DFT results

According to r2SCAN+rVV10 with HSE06 band edges, trigonal GaPO₄(0001)/rhombohedral KPrTe₂(0001) (remark: 4f levels left out) has a valence offset (film less substrate) of -2.10 eV and a conduction offset (film less substrate) of 3.01 eV. According to r2SCAN+rVV10, L12 CuAu₃(100) on a L-Mg₂NF(001) substrate (remark: this method failed a lab check: work of separation) has a work of separation of 1.67 J/m². According to r2SCAN+rVV10 with HSE06 band edges, a cubic LuMg(111) contact on trirutile MgTa₂O₆(101) (remark: this method failed a lab check: a barrier's change between two metals on one substrate) has an electron barrier of 0.27 eV and a hole barrier of 4.17 eV. According to DFT-r2SCAN, Al substituting for Si at the Sc₃Si₅(112̄0)/Si(001) interface (1.12×10¹⁴ cm⁻²) (remark: a nearly equal site gives another shift; an idealized interface; this method failed its lab check) has an electron barrier of 0.19 eV and a hole barrier of 0.58 eV. According to r2SCAN+rVV10, rhombohedral SrSn₂As₂(0001) on a hexagonal Si₃N₄(101̄0) substrate has a shortest distance across of 2.17 Å and an interface dipole of -1.80 eV. At the r2SCAN+rVV10 level, hexagonal CuS(0001) on an orthorhombic Ca₃VN₃(010) substrate shows a shortest distance across of 2.73 Å and an interface dipole of 3.20 eV. According to r2SCAN with HSE06 band edges, the IrGe/ZnO(0001̄) metal-semiconductor junction (remark: this method failed its lab check) has an electron barrier of -0.21 eV and a hole barrier of 2.71 eV. According to r2SCAN+rVV10, the Nb₂C(011̄2) (anti-CdI2 structure)/Ag(111) interface has a work of separation of 2.41 J/m², a work of adhesion (at most twice the metal's surface energy) of 2.41 J/m², a contact angle of 18 degrees and a spacing of 2.01 Å. At the dielectric-dependent PBE0 level, amorphous Y0.7Ta0.3O1.54N0.17 on GaN (remark: a learned potential made the glass) shows a calculated insulator gap of 5.269 eV. At the HSE06+SOC level, the MgS₀.₈₇₅Se₀.₀₆₂₅Te₀.₀₆₂₅/ZnMgSe (Zn fraction 0.9375) heterojunction, strained to GaAs (001) shows an electron barrier from the first layer into the second of -0.465 eV, a hole barrier from the first layer into the second of -0.737 eV, a calculated first layer's gap of 3.572 eV and a calculated second layer's gap of 2.371 eV. According to r2SCAN with HSE06 band edges, Nb4N5 on Si(001) (remark: this method failed its lab check) has an electron barrier of 0.56 eV and a hole barrier of 0.56 eV. At the r2SCAN+rVV10 with HSE06 band edges level, tetragonal InGaAs₂(112) [zincblende (110)]/cubic Tm₂O₃(110) (remark: 4f levels left out) shows a valence offset (film less substrate) of 2.68 eV and a conduction offset (film less substrate) of -2.41 eV. According to r2SCAN+rVV10, trigonal Si₃N₄(101̄0) on a cubic Fe(110) substrate (remark: this method missed its lab check) has an electronic permittivity of the film along the normal of 4.07. According to r2SCAN+rVV10, P63mc CdSe(11-20) on Pm-3m Ca3SnO(110) has a work of separation of 1.17 J/m², a shortest distance across of 2.71 Å and an interface dipole of 2.23 eV. According to r2SCAN+rVV10, single-layer α-In₂Se₃ (tetrahedral In down) on a Ti(101̄0) electrode (remark: the sheet didn't stay whole) has a unrelaxed work of separation of 6.335 J/m², a spacing of 0.958 Å, a work function of the contact of 3.679 eV and a change of vacuum level on adding the sheet of 1.755 eV. At the HSE06+SOC level, the Zn₀.₆₂₅Mg₀.₃₇₅S₀.₅Se₀.₅/GaAs heterojunction, strained to GaAs (110) (remark: this method failed a lab check: barrier for electrons) shows an electron barrier from the first layer into the second of -0.139 eV.